DFT results

According to LAK on r2SCAN geometries, an In atom (bonded to 5 O at 2.04 to 2.32 Å) in amorphous In-Ga oxide (In:Ga = 2:1) (defect-free, quenched sample 7) (remark: such values missed their lab check, which had only other elements; a learned potential made the glass) has a QCC C_Q for In-115 of 171 MHz.